Calculated properties

We ran r2SCAN+rVV10 on the reaction O-Co(iPr-amd)* + H2O → O-Co(OH)* + HiPr-amd (co-reactant's ligand exchange; following O-H* + Co(iPr-amd)2 → O-Co(iPr-amd)* + HiPr-amd; the grafted Co is bonded to one O and one OH of the surface; iPr-amd = N,N'-diisopropylacetamidinato) on alpha-cristobalite SiO2 (101) surface, single silanol coverage 4.9 /nm² (1.63 nm² cell) (remark: the reference surface isn't in its lowest form; the reference surface relaxed to a lower form) and found that its zero-point energy correction to the activation energy from the adsorbed state is -0.11 eV, its ZPE contribution to the saddle-point energy relative to the separated reactants is 0.02 eV, its ZPE correction to the adsorption energy of the unreacted adsorbed state is 0.12 eV and its ZPE contribution to the overall reaction energy, with reactants and products both at infinite separation is 0.09 eV. When niobium incorporated on the hafnium sublattice adjacent to silicon incorporated on the hafnium sublattice in monoclinic hafnia (P2_1/c) (charge -2, spin 1/2, about C1 symmetry, nucleus: O with 1 Si at 1.68 Å and 2 Hf at 2.11 to 2.19 Å, 4.43 Å from the atom with the most spin) is calculated with HSE06 (remark: may be spin-contaminated), the ¹⁷O A_iso is 63.4 MHz, the ¹⁷O anisotropic HFCC A_aniso (A∥ = A_iso + 2A_aniso) is 8.69 MHz, the e²qQ/h for ¹⁷O is -3.29 MHz, the asymmetry parameter of the electric-field-gradient (EFG) tensor is 0.59, the spin density integrated over the atom's Voronoi cell is -0.052 electrons and the s contribution to the site's PAW-sphere spin magnetisation is -0.007 electrons. When O2* → 2 O* on MeCp-precovered Rh(211) (1.7 MeCp nm⁻²) (1.78 nm² cell) is calculated with harmonic transition-state theory on rev-vdW-DF2 (remark: this method missed its lab check on clean surfaces' barriers; the layer has a lower arrangement that the search missed; counts from the reactant's rearranged layer; the top may be too high, as its layer is in a higher form than the reactant's), the log10 of the site-normalized backward rate constant in s⁻¹ at unit coverages, 300 °C is -8.4. We ran optB88-vdW//rev-vdW-DF2 on the reaction MoO2Br2* → MoOBr2* + O* on Si-terminated tetragonal MoSi2(112) precovered with 16.9 Si per nm² (1.24 nm² cell) (remark: the same calculation in rev-vdW-DF2 missed its lab check on clean surfaces' barriers; the layer has a lower arrangement that the search missed; the barrier may be too high, as the path starts above the reactants' lowest state; the surface itself rearranges; counts from the reactant's rearranged layer; the top may be too high, as its layer is in a higher form than the reactant's) and found that its apparent activation barrier, referenced to the gas-phase reactant is -2.06 eV and its coverage-induced shift of the transition-state energy from its clean-surface value, both relative to the gas phase is 0.68 eV.